Formula, Space group, Case, Method, Remark, Result
TlZnGd, P63/mmc, -, LDA, doubtful, density of states N(E) averaged over approximately EF ± 0.2 eV 0.663 states/eV per atom; degree of spin polarisation around EF -36.76 %
germanium-IV, -, -, r²SCAN, -, density of states N(E) averaged over approximately EF ± 0.2 eV 0.128 states/eV per atom; relative energy E_rel (reference: P43212 structure) -5.35 meV/atom
Ag6AuPd, P4/mmm, "-2.4% biaxial strain in the (001) plane, other dimensions held", r²SCAN, -, density of states N(E) averaged over approximately EF ± 0.2 eV 0.203 states/eV per atom; ΔE vs. the undeformed cell 16.71 meV/atom; direction-averaged in-plane stress σip (positive for tension) -7.061 GPa
Ti2CO2, I4/mmm, -, r²SCAN, -, density of states N(E) averaged over approximately EF ± 0.2 eV 0.082 states/eV per atom
NbSnTe4, P-6m2, at 4 GPa, LDA, -, density of states N(E) averaged over approximately EF ± 0.2 eV 0.882 states/eV per atom
ZnSn2CaSe4, P4mm, -, LDA, -, density of states N(E) averaged over approximately EF ± 0.2 eV 0.221 states/eV per atom
MoTaN2Br2, P-6m2, on the lattice of TaMoN2I2, PBE+D3(BJ), -, density of states N(E) averaged over approximately EF ± 0.2 eV 0.988 states/eV per atom; degree of spin polarisation around EF 0.39 %; maximum atom-resolved spin moment 0.139 μB
La2FeAlO6, P4/mmm, at 20 GPa, PBEsol, -, density of states N(E) averaged over approximately EF ± 0.2 eV 0.245 states/eV per atom; degree of spin polarisation around EF -61.90 %
CuCs2F6, Fm-3m, -, PW91, -, density of states N(E) averaged over approximately EF ± 0.2 eV 0.595 states/eV per atom; degree of spin polarisation around EF 99.99 %; maximum atom-resolved spin moment 0.485 μB
CuPt-ordered GaInSb2, -, -, PBEsol, -, density of states N(E) averaged over approximately EF ± 0.2 eV 0.027 states/eV per atom
zirconium mononitride, P63/mmc, -1.5% biaxial strain in the (0001) plane, r²SCAN, -, density of states N(E) averaged over approximately EF ± 0.2 eV 0.276 states/eV per atom; ΔE vs. the undeformed cell 10.83 meV/atom; direction-averaged in-plane stress σip (positive for tension) -9.309 GPa
Zr4CrC2N3, I4/mmm, -, r²SCAN, -, density of states N(E) averaged over approximately EF ± 0.2 eV 0.239 states/eV per atom; degree of spin polarisation around EF 5.57 %; maximum atom-resolved spin moment 3.059 μB
NiCo2Ru, Pmm2, -, PBE, -, density of states N(E) averaged over approximately EF ± 0.2 eV 1.234 states/eV per atom; mean Fermi speed 2.295 10⁵ m/s; degree of spin polarisation around EF -7.75 %; maximum atom-resolved spin moment 1.689 μB; intraband plasma frequency ωp (isotropic average) 4.699 eV; ⟨ρλ⟩ (orientational average) 7.211 10⁻¹⁶ Ω m²
NbWSi2, Pmc21, -, PBE, -, density of states N(E) averaged over approximately EF ± 0.2 eV 0.691 states/eV per atom
ReMoSSe3, P3m1, at 1 GPa, SCAN, -, density of states N(E) averaged over approximately EF ± 0.2 eV 0.509 states/eV per atom
NiPdPtFe, Pmmm, -, optB86b-vdW, -, density of states N(E) averaged over approximately EF ± 0.2 eV 0.922 states/eV per atom; mean Fermi speed 2.851 10⁵ m/s; degree of spin polarisation around EF -59.61 %; maximum atom-resolved spin moment 3.153 μB
GaAlCu6, Pmm2, at 15 GPa, LDA, -, density of states N(E) averaged over approximately EF ± 0.2 eV 0.292 states/eV per atom
IrMo, P-3m1, -, PW91, -, density of states N(E) averaged over approximately EF ± 0.2 eV 0.948 states/eV per atom
CSi7, R3, -1% uniaxial strain along [11-20], GFN1-xTB (tight binding), -, density of states N(E) averaged over approximately EF ± 0.2 eV 0.148 states/eV per atom; ΔE vs. the undeformed cell 0.675 meV/atom; stress along the uniaxial loading direction (positive for tension) -1.168 GPa
PdCoFe2, P4/mmm, +3% shear strain between [100] and [001], WC, -, density of states N(E) averaged over approximately EF ± 0.2 eV 0.969 states/eV per atom; mean Fermi speed 3.540 10⁵ m/s; degree of spin polarisation around EF -62.17 %; maximum atom-resolved spin moment 2.732 μB
NiRu, R-3m, -, PBE, -, density of states N(E) averaged over approximately EF ± 0.2 eV 1.317 states/eV per atom; mean Fermi speed 3.645 10⁵ m/s
CoBaOSe, Cmcm, +1.2% biaxial strain in the (001) plane, PBEsol, -, density of states N(E) averaged over approximately EF ± 0.2 eV 0.582 states/eV per atom; degree of spin polarisation around EF -62.93 %; maximum atom-resolved spin moment 2.260 μB; ΔE vs. the undeformed cell 2.438 meV/atom; direction-averaged in-plane stress σip (positive for tension) 1.718 GPa
PbInLi2, P63/mmc, -, r²SCAN, -, density of states N(E) averaged over approximately EF ± 0.2 eV 0.419 states/eV per atom
CdPb2SeTe2, I4mm, +3% biaxial strain in the (001) plane, PBE, doubtful, density of states N(E) averaged over approximately EF ± 0.2 eV 0.051 states/eV per atom
Heusler AlRu2Nb, -, -, r²SCAN, -, density of states N(E) averaged over approximately EF ± 0.2 eV 0.041 states/eV per atom; Hill shear modulus 133.3 GPa; isotropic Young's modulus in the Voigt–Reuss–Hill (VRH) scheme 339.0 GPa; elastic tensor component C11 436.3 GPa; elastic tensor component C12 152.3 GPa; elastic tensor component C44 127.8 GPa
TiZrHfN3, Imm2, +1.6% biaxial strain in the (001) plane, PBE, -, density of states N(E) averaged over approximately EF ± 0.2 eV 0.408 states/eV per atom; ΔE vs. the undeformed cell 8.644 meV/atom; direction-averaged in-plane stress σip (positive for tension) 7.754 GPa
tantalum monophosphide, P-6m2, -1.2% biaxial strain in the (0001) plane, LDA, -, density of states N(E) averaged over approximately EF ± 0.2 eV 0.141 states/eV per atom; ΔE vs. the undeformed cell 4.514 meV/atom; direction-averaged in-plane stress σip (positive for tension) -3.964 GPa
TaAlS4, Cmmm, -2% uniaxial strain along [100], PBEsol, -, density of states N(E) averaged over approximately EF ± 0.2 eV 0.159 states/eV per atom; ΔE vs. the undeformed cell 6.571 meV/atom; stress along the uniaxial loading direction (positive for tension) -5.300 GPa
SnCd5, R32, +2% biaxial strain in the (0001) plane, LAK, -, density of states N(E) averaged over approximately EF ± 0.2 eV 0.391 states/eV per atom
TaRuTe4, P2/m, -, rev-vdW-DF2, -, density of states N(E) averaged over approximately EF ± 0.2 eV 0.458 states/eV per atom
TaCaTe3, P63/mmc, -, PBE, -, density of states N(E) averaged over approximately EF ± 0.2 eV 0.486 states/eV per atom
gold, Im-3m, -, PBEsol, -, density of states N(E) averaged over approximately EF ± 0.2 eV 0.283 states/eV per atom; mean Fermi speed 13.95 10⁵ m/s; elastic tensor component C11 174.3 GPa; elastic tensor component C12 186.5 GPa; elastic tensor component C44 78.68 GPa